DFT results

r²SCAN+rVV10 run on atomic N adsorbed on fluorinated α-Al2O3(0001), with 15.3 bridging F per nm², coverage 0.73 per nm² finished: net Bader charge of the adsorbate = 0.01 e, vacuum level shift upon adsorption = 0.01 eV, adsorbate magnetic moment, Hirshfeld spin analysis, magnitude = 2.95 Bohr magnetons
r²SCAN+rVV10 run on CF2(ads) on TiN(111) with NH termination, one NH on every next nitrogen lattice site, coverage 1.08 per nm², intact (remark: an idealized termination; at best metastable, as a reacted form is lower in r2SCAN+rVV10) finished: net Bader charge of the adsorbate = -0.10 e, change in work function on adsorption (ΔΦ) = 0.84 eV
rev-vdW-DF2 run on N(CH3)2 adsorbed on Si-terminated tetragonal MoSi2(112) precovered with 2.4 N(CH3)2 per nm², 1.24 nm² cell finished: net Bader charge of the adsorbate = -0.76 e, ΔΦ_ads = -0.09 eV, harmonic ν_max of the adsorbate = 2996 cm⁻¹
rev-vdW-DF2 run on IrF* on I-precovered Ir(111), 2.9 I nm⁻², 1.03 nm² cell finished: net Bader charge of the adsorbate = -0.24 e, ΔΦ_ads = 0.48 eV, harmonic ν_max of the adsorbate = 585 cm⁻¹
r²SCAN+rVV10 run on atomic F adsorbed on hydroxylated wurtzite ZnO(0001), with 5.6 bridging OH per nm², coverage 0.92 per nm² (remark: a self-trapped state could be lower; the gap nearly closes, so it's sensitive to the cell and method; the slab has an unscreened polarization field) finished: net Bader charge of the adsorbate = -0.80 e, vacuum level shift upon adsorption = 0.48 eV, adsorbate magnetic moment, Hirshfeld spin analysis, magnitude = 0.00 Bohr magnetons
rev-vdW-DF2 run on SiH2Cl adsorbate on a NiSi(111) slab with Ni/Si termination and 1.9 preadsorbed C5H5 per nm², 1.54 nm² cell finished: net Bader charge of the adsorbate = -0.21 e, ΔΦ_ads = 0.39 eV, harmonic ν_max of the adsorbate = 2134 cm⁻¹
r²SCAN+rVV10 run on hexafluorobutadiene adsorbed on bare Ru(0001), coverage 0.99 per nm², intact finished: net Bader charge of the adsorbate = -1.05 e, change in work function on adsorption (ΔΦ) = 0.48 eV
r²SCAN+rVV10 run on TiCp2Cl2 adsorbed on bare Cu(111), coverage 1.14 per nm², intact finished: net Bader charge of the adsorbate = -0.53 e, change in work function on adsorption (ΔΦ) = -1.49 eV, adsorbate magnetic moment, Hirshfeld spin analysis, magnitude = 0.89 Bohr magnetons
r²SCAN+rVV10 run on iPrOH adsorbed on bare β-Mo2N(001), coverage 0.69 per nm², intact (remark: the surface is metastable, as it has a lower form) finished: net Bader charge of the adsorbate = -0.03 e, change in work function on adsorption (ΔΦ) = -0.69 eV
r²SCAN+rVV10 run on SiMe3Cl adsorbed on θ-TaN(0001), with a full layer of NH in the places of the next N, coverage 1.12 per nm², intact (remark: an idealized termination) finished: net Bader charge of the adsorbate = -0.01 e, change in work function on adsorption (ΔΦ) = -0.19 eV
r²SCAN+rVV10 run on N2 on α-cristobalite SiO2(101) with 4.9 single silanols per nm², coverage 0.61 per nm², intact finished: net Bader charge of the adsorbate = 0.00 e, vacuum level shift upon adsorption = -0.10 eV
rev-vdW-DF2 run on CHNH adsorbed on Al-terminated θ-CuAl2(001) finished: net Bader charge of the adsorbate = -1.83 e, Δφ on adsorption at 1.46 nm² per adsorbate = -0.16 eV, harmonic ν_max of the adsorbate = 3433 cm⁻¹